First-principles data

Task: estimate the TPSS result for monoclinic Mo3W (space group C2/m) (Immm ordered phase) (remark: doubtful: it includes the strain energy of another functional's geometry).
Answer: ΔE vs. P2/m order -0.816 meV atom⁻¹

Task: estimate the SevenNet-l3i5 (machine-learned potential) result for orthorhombic NbO5Ta (space group Pmmm) (remark: doubtful: the cells may differ in a second way, such as a distortion that only some of them made, so their differences needn't come from the stated change).
Answer: ΔE vs. P2/m order 0.233 meV atom⁻¹

Q: What does SevenNet-0+D3(BJ) (machine-learned potential) give for monoclinic O8Si3Sn (space group P2/m) (Pm ordered phase)?
A: The ΔE vs. P2/m order is 0.000 meV atom⁻¹.

Q: What does SevenNet-l3i5 (machine-learned potential) give for orthorhombic Al2InN4Sc (space group Cmmm)?
A: The ΔE vs. P2/m order is 106.2 meV atom⁻¹.

Q: What does HSE06 give for monoclinic GeO8SiSn2 (space group C2/m) (remark: doubtful: it includes the strain energy of another functional's geometry)?
A: The ΔE vs. P2/m order is -13.72 meV atom⁻¹.

Task: estimate the PET-MAD-S 1.6 (machine-learned potential) result for orthorhombic Hf2N4NbTi (space group Imma) (Imma ordering, 46% unlike pairs).
Answer: ΔE vs. P2/m order 0.526 meV atom⁻¹

Q: What does SCAN give for TaNbW2 (space group C2/m) (C2/m order with 67% unlike pairs) (remark: doubtful: it includes the strain energy of another functional's geometry)?
A: The ΔE vs. P2/m order is -9.633 meV atom⁻¹.

Task: estimate the PBEsol result for monoclinic GeSnTe2 (space group P2/m) (P4/mmm ordered phase) (remark: doubtful).
Answer: ΔE vs. P2/m order 20.90 meV atom⁻¹

Task: estimate the PBEsol result for orthorhombic C4Hf2NbTa (space group Imma) (Imma ordering, 46% unlike pairs) (remark: doubtful: it includes the strain energy of another functional's geometry).
Answer: ΔE vs. P2/m order -0.169 meV atom⁻¹

Q: What does PET-OMAD-S (machine-learned potential) give for monoclinic MoNbW2 (space group Pm)?
A: The ΔE vs. P2/m order is -0.820 meV atom⁻¹.

Task: estimate the PET-OMAD-S (machine-learned potential) result for W3Mo (space group C2/m) (R-3m order).
Answer: ΔE vs. P2/m order 0.092 meV atom⁻¹

Q: What does PBEsol give for monoclinic PbSSeSn (space group P2_1/m)?
A: The ΔE vs. P2/m order is -10.42 meV atom⁻¹.

Task: estimate the PBE result for monoclinic InN2Sc (space group Pm) (remark: doubtful: it includes the strain energy of another functional's geometry).
Answer: ΔE vs. P2/m order -10.67 meV atom⁻¹

Q: What does HSE06 give for monoclinic BiSbTe3 (space group Cm) (remark: doubtful: it includes the strain energy of another functional's geometry)?
A: The ΔE vs. P2/m order is 1.440 meV atom⁻¹.

Task: estimate the HSEsol result for monoclinic S3SeSn2 (space group Cm) (P3m1 ordered phase) (remark: doubtful: it includes the strain energy of another functional's geometry).
Answer: ΔE vs. P2/m order 3.634 meV atom⁻¹

Q: What does r²SCAN+rVV10 give for MgZn2O3 (space group P21/m) (remark: doubtful: it includes the strain energy of another functional's geometry)?
A: The ΔE vs. P2/m order is 0.457 meV atom⁻¹.